reaction MoH2Cp2* → MoHCp2* + H* on Si-terminated hexagonal MoSi2(10-11) by harmonic transition-state theory on r²SCAN+rVV10//rev-vdW-DF2 (remark: the same calculation in rev-vdW-DF2 missed its lab check on barriers) => log10(k_f/s⁻¹) at 200 °C 11.0, log10(k_f/s⁻¹) at 300 °C 11.3, log10(k_f/s⁻¹) at 400 °C 11.4, log10 of the reactive sticking coefficient at 300 °C 0.0
bulk SiGe (F-43m) in which Sb substitutes for 6.25% of the Ge (N_Sb = 1.5×10²¹ cm⁻³), ordered alloy, neutral dopants in a periodic supercell, undoped r2SCAN lattice parameters, without SOC by r²SCAN (remark: the same calculation in HSE06 missed its lab check; the sampled k-points may miss some valleys) => optical effective mass for the same electron doping modelled by a uniform neutralising background instead of dopants 0.392 m_e, bare plasma frequency ω_p of the dopant-free host with equally many electrons in jellium 2.27 eV